DFT results

| Compound | Symmetry | Case | Functional | Remark | Result |
|---|---|---|---|---|---|
| BaSrGe2Se4 | P2/m | - | r2SCAN | - | conduction-band effective mass 0.25 m_0 |
| orthorhombic TaNbB<sub>4</sub> | Cmmm, no. 65 | - | N12 | doubtful: it includes the strain energy of another functional's geometry | formation energy -0.89 eV per atom |
| monoclinic Mn<sub>3</sub>FePb<sub>2</sub>F<sub>12</sub> | C2, no. 5 | - | SevenNet-l3i5 (machine-learned potential) | - | compression modulus 63 GPa |
| orthorhombic Ir<sub>6</sub>CdAl<sub>5</sub> | Cmmm, no. 65 | - | r2SCAN | - | cell volume per atom 14.0 Å³ per atom |
| rhombohedral CuIn<sub>2</sub>PtO<sub>6</sub> | R3, no. 146 | fixed CuBi<sub>2</sub>PtO<sub>6</sub> cell | r2SCAN | - | magnetic moment per atom 0.10 μ_B/atom |
| tetragonal SrVMnP<sub>2</sub> | I-4m2, no. 119 | - | rVV10 | doubtful | single-crystal elastic constant C13 49.43 GPa; single-crystal elastic constant C33 95.44 GPa; single-crystal elastic constant C44 33.54 GPa; maximum atom-resolved spin moment 2.360 Bohr magnetons; magnetocrystalline anisotropy energy E<sub>MCA</sub> (positive favors an easy axis) 0.050 meV/atom; magnetocrystalline anisotropy constant K (K > 0 for an easy axis) 0.431 MJ/m³ |
| orthorhombic Ba<sub>2</sub>SrZr<sub>3</sub>O<sub>9</sub> | Cmm2, no. 35 | - | SevenNet-l3i5 (machine-learned potential) | - | formation energy -3.22 eV per atom |
| rhombohedral HfZrTaS<sub>6</sub> | R3, no. 146 | - | TASK | - | DOS within ~0.2 eV of E<sub>F</sub> 0.380 states/eV per atom |